Formula, Symmetry, System, Functional, Result
Pd3SnO8, P21/c, -, r²SCAN, E_form -0.78 eV atom⁻¹
Hf2YCaN4, #166, (0001) surface plane, r²SCAN, work function 3.28 eV
AlCu3Li7Ge4, #215, -, "r2SCAN+rVV10, from the optical spectrum", intraband plasma energy ħω_p 5.58 eV
Al15HfTb4, #166, -, r²SCAN, "intermediate principal plasma energy normalized to the largest 1; total solar absorptance of a smooth, flat surface 38 %; visible light transmittance of a film 10 nm thick 16 %; −ε′/ε″ (532 nm) 0.00; reflectance at 532 nm 58 %; variation of reflectance R with polarisation at 532 nm 3 points"
Sn3Ti8Sr5O24, #25, -, r²SCAN, ρ_calc 4.98 g/cm3; energy above the convex hull of competing phases 38 meV per atom; E_coh 6.19 eV atom⁻¹
CuLaSi3, #107, -, GGA-PBEsol, E_form -0.50 eV atom⁻¹
In4Te2S, #18, -, r2SCAN+rVV10, net spin moment 0.00 μB per atom
Ni2SiO4, Fd-3m, "temperature: 300, grain: 20", Boltzmann equation in r2SCAN+U, average phonon linewidth-to-frequency ratio at room temperature from the Boltzmann transport equation with r2SCAN+U 0.98 %; off-diagonal share of the phonon thermal conductivity at room temperature in an r2SCAN+U BTE calculation 1.62 %
AuAg2Sb, #139, -, r²SCAN, ρ_calc 11.43 g/cm3; energy above the convex hull of competing phases 102 meV per atom; E_coh 2.88 eV atom⁻¹; density of states at the Fermi energy 0.33 per eV per atom
Nb3Ta5O12, #148, -, HSE06, net spin moment 0.00 μB per atom
AlGe8Sb, R3m, (01-15) surface, r2SCAN+rVV10, surface energy γ 1.12 J m-2
SiB8O8F12, #1, -, r²SCAN, V/N 13.2 Å³ per atom